First-principles data

Within r2SCAN-D4/SMD//B3LYP-D4, the cleavage of the Ga–O bond by aqueous H2PO4⁻ in the Ga(OH)2(H2O)-OGa(OH)2(H2O) cluster model of Ga2O3 (3 additional explicit water molecules, 1 M etchant, pathway in which the metal first binds the incoming group) (remark: this method missed its lab check; the metal has fewer neighbors than in many solids, so may react far more easily than its film; the metal may hold too few waters; ωB97M-V's barriers on metals are below measured ones; forms with a further bridge, which can be much lower, were left out) is found to have an activation free energy at 25 °C (largest rise from the reactants or any earlier minimum) of 28.0 kJ/mol and a log10 of the per-bond transition state theory rate in s⁻¹ at 25 °C in 1 M etchant of 7.9.

The removal of one surface atom as RuF4(g) on Ru(0001) + 7.9 F/nm² (adsorbed on the bare surface) (A = 0.76 nm² per surface cell) was studied in rev-vdW-DF2//r2SCAN+rVV10 (remark: not checked against measurements; an upper bound), where its energy required for removal at the least strongly held site found, any ligands being taken from the surface equals 6.81 eV.

Within r2SCAN meta-GGA, a Zn atom (bonded to 4 O; 2.89 Å from the defect) at interstitial H (charge -1; as a hydroxyl; nearest metals Ga at 2.2 Å, In at 2.6 Å, In at 2.6 Å, Zn at 2.9 Å and In at 3.4 Å) in InGaZnO4 quenched into the amorphous state at 270 K ps⁻¹ (remark: not checked against measurements; a learned potential made the glass; it may ionize in a larger cell; metals trap two of the electrons, and in HSE06 such forms are almost never as stable as charge +1; without the cell's charged background, about 0.2 eV higher per unit of positive charge; with the core hole its sign may differ) is found to have an initial-state Zn 1s core-level binding energy shift relative to the Zn average in the defect-free film of -0.25 eV and a Zn 1s binding energy shift in the initial-state approximation, relative to the same atom without the defect of -0.66 eV.

An O atom (bonded to 2 In and 2 Zn; 3.47 Å from the defect) at interstitial H (charge +1; as a hydroxyl; nearest metals Zn at 2.3 Å, In at 2.4 Å, In at 2.5 Å, Zn at 2.6 Å and In at 3.0 Å) in amorphous mixed oxide of indium, gallium and zinc in the atomic proportions 5:1:6 was studied in HSE06 on r2SCAN geometries (remark: such values missed their lab check; a learned potential made the glass), where its oxygen-17 quadrupolar coupling C_Q equals -3.75 MHz.

polar o-Hf0.5Zr0.5O2 with 3.12% of the cations replaced by Ba and 1.56% of the O sites left vacant as compensation (zero stress, single Zr16Hf15BaO63 SQS, single domain, axis 1 ∥ long axis, axis 3 ∥ P (fluorite reference)) was studied in r2SCAN+rVV10 (remark: not checked against measurements), where its d33 equals -2.4 pm/V, its d31 equals -2.4 pm/V, its d32 equals -3.3 pm/V, its d15 equals -2.9 pm/V, its d24 equals 6.8 pm/V and its piezoelectric strain coefficient d33,f of a laterally clamped film, along c equals -4.17 pm/V.

Within r2SCAN meta-GGA, wurtzite AlN doped with 16.7% Y on the cation sites (biaxially strained (-1%) (0001) film, single Al40Y8N48 SQS, coherent polarization reversal through the layered hexagonal phase) is found to have a Psp (half the switching charge along c) of 125.3 μC/cm².

Within HSE06 hybrid DFT, an interstitial O2 molecule in amorphous In-Zn oxide (In:Zn = 5:1) (at a site beside a void where it rests at charge 0 as a triplet O2 molecule, with O bonded to In at 2.64 Å, and O bonded to In at 2.47 Å) (remark: a learned potential made the glass; not checked against measurements, and a related check on crystals missed; one site in one model; includes a lasting rearrangement of the glass) is found to have a charge-state transition level (0/−2) under the CBM of 0.23 eV and a charge-state transition level (−1/−2) under the CBM of -0.10 eV.

Within B2GP-PLYP-D3(BJ)//ωB97X-D3(BJ), gaseous WCl4Br⁻ (triplet, anion of: bromotetrachlorotungsten) (remark: the singlet is spin-contaminated, so the true gap is probably about twice this) is found to have an Eel(S = 0) − Eel(S = 1) of 0.34 eV.

an isolated pair of neutral Cu and As atoms (lowest electronic state found, spin-unrestricted) was studied in scalar-relativistic Hartree-Fock (remark: unlike r2SCAN's), where its number of spin-up minus spin-down electrons with the atoms 0.5 Å apart equals 4.

Within r2SCAN meta-GGA, a Ga atom (with a share of the trapped electrons; neighbours O at 1.88, 1.89 and 1.95 Å; nearest metal Ga at 2.77 Å; 1.53 Å from the defect) at an O vacancy (charge 0; the missing O was bonded to 2 In and 2 Ga; nearest metals Ga at 1.5 Å, Ga at 1.9 Å, In at 2.4 Å, In at 2.5 Å and Zn at 3.5 Å) in amorphous mixed oxide of indium, gallium and zinc in the atomic proportions 4:2:3 (remark: not checked against measurements; a learned potential made the glass; it may ionize in a larger cell; with the core hole its sign may differ) is found to have an initial-state Ga 1s core-level binding energy shift relative to the Ga average in the defect-free film of 0.22 eV and a Ga 1s binding energy shift in the initial-state approximation, relative to the same atom without the defect of 0.09 eV.

the gas-phase reaction NbCl5(NCMe) → NbCl5 + MeCN (NCMe: acetonitrile) was studied in ωB97M-V//PBE0-D3(BJ) (remark: not checked against measurements), where its DH_298 (bond dissociation enthalpy) equals 69.4 kJ/mol, its ΔG_rxn at 298 K and 1 bar equals 31 kJ/mol, its ΔG_rxn at 500 K and 1 bar equals 2 kJ/mol and its ΔG_rxn at 700 K and 1 bar equals -25 kJ/mol.

Within rev-vdW-DF2, the reaction Ti(CH3CH(CH3)O)3(NH)* → Ti(CH3CH(CH3)O)3N* + H* on N/Ti-terminated TiN(100) is found to have a N–H distance in the transition state, breaking bond of 1.42 Å, a magnitude of the imaginary vibrational wavenumber at the saddle point, slab kept rigid of 1451 1/cm, a net Bader charge of the adsorbate at the transition state of -1.00 e and a ZPE difference between transition state and initial state of -0.10 eV.

the reaction TiBr4(g) + 9/2 SiH2Cl2(g) → TiSi(s) + 3 SiHCl3(g) + 1/2 SiBr2(g) + 3/2 H2(g) + 3 HBr(g) was studied in CCSD(T) with measured sublimation enthalpies and rev-vdW-DF2's formation energy of the solid, where its ΔrH(298 K) equals 2.41 eV.

Within DFT (PBEsol), C on B's site in BN [F-43m] (neutral, 1 unpaired electron) is found to have a d_C–N (3 nearest N) of 1.46 Å, a radial force constant kr between C and each of its 3 nearest N neighbours of 17.1 eV/Å², a distance between C and its 4th closest N neighbour of 2.01 Å and a bond-stretching force constant k between C and its 4th closest N atom of 4.1 eV/Å².

Within ωB97X-D3(BJ), the gas-phase reaction SiHCl3 + H2O2 → SiCl3OOH + H2 is found to have a ΔS of reaction at 1 bar and 298 K of -35.1 J/(mol K) and a ΔZPE of reaction of -18.7 kJ/mol.

Within harmonic transition-state theory on optB88-vdW//rev-vdW-DF2, BCl2* → BCl* + Cl* on Ir(111) (remark: the same calculation in rev-vdW-DF2 missed its lab check on barriers) is found to have a log₁₀ of the forward rate constant kf (s⁻¹) at 200 °C of 12.0, a log₁₀ of the forward rate constant kf (s⁻¹) at 300 °C of 12.2, a log₁₀ of the forward rate constant kf (s⁻¹) at 400 °C of 12.3 and a 300 °C reverse rate constant per site at unit coverages, log10(k/s⁻¹) of 6.4.